Calculated properties

## LiNbIrAl (space group P4/nmm, No. 129)
RPA@r²SCAN results
total energy with respect to the F4̄3m-ordered phase: 218.2 meV atom⁻¹

## LiNbCoAl (space group P4̄3m, No. 215)
LDA results
remark: doubtful: it includes the strain energy of another functional's geometry
total energy with respect to the F4̄3m-ordered phase: 186.4 meV atom⁻¹